DFT results

Within DFT-r2SCAN, Ga3AlSb2As2 (space group Pmm2, orthorhombic) is found to have a length of lattice vector a of 4.188 Å, a b-axis length of 8.376 Å and a c-axis length of 11.78 Å.
InSbTe3 (space group R3m) was studied in PBE+D3(BJ), where its formation energy from the elements equals -0.19 eV per atom.
A neutral aluminum antisite on the zinc site (Al_{Zn}) in zinc aluminate spinel (space group Fd-3m, cubic) (28-atom cell, from the pure elements) was studied in SCAN (remark: doubtful: it includes the strain energy of another functional's geometry), where its defect formation enthalpy ΔHf equals -0.14 eV.
Within PET-OMat-S (machine-learned potential), GeSiC (11-20) (space group P3m1, trigonal) (9.9 Å film) is found to have a surface energy of 0.83 J/m².
The (0001) facet of lonsdaleite (carbon) (space group P6_3/mmc, hexagonal) (10.4 Å film, hydrogen-capped) was studied in r²SCAN+D3(BJ), where its computed Eg equals 2.85 eV. Experimentally, bulk C (diamond, Fd-3m) has a band gap of 5.48 eV (0 K).
Within DFT-PBE, zirconium-site vanadium in C15b ZrNi5 (1 in 4) (remark: doubtful) is found to have a density of states within about 0.4 eV of the Fermi energy of 1.157 states/eV per atom and a total spin moment ms of the cell of 0.098 μB.
Within DFT-PBEsol, Ti2WGe6 (space group C222, orthorhombic) is found to have a softest optical mode frequency at q = 0 (negative if unstable) of 92.16 1/cm.
Within vdW-DF-cx, Fe2CoPt2Ni3 (space group C2/m, monoclinic) (remark: doubtful: it includes the strain energy of another functional's geometry) is found to have a formation energy from the elements of -0.09 eV per atom.
SnPtS4 (space group P2/m, monoclinic) was studied in r²SCAN+rVV10, where its computed largest energy gap near the Fermi level equals 0.842 eV and its computed energy gap between occupied and unoccupied states equals 0.842 eV.
Within DFT-PBE, the (110) surface of L10 PtNi (space group P4/mmm) (9.5 Å film) is found to have a density of states within about 0.2 eV of the Fermi energy of 2.195 states/eV per atom.
Within DFT-PBEsol, Ag3Cu3Sn2 (space group Pmm2, orthorhombic) is found to have a density of states within about 0.4 eV of the Fermi energy of 0.279 states/eV per atom.
Within DFT-PBE, a neutral germanium antisite on the palladium site (Ge_{Pd}) in Pt3PdGe2Si2 (space group Pm, monoclinic) (32-atom cell) is found to have a density of states within about 0.4 eV of the Fermi energy of 0.305 states/eV per atom.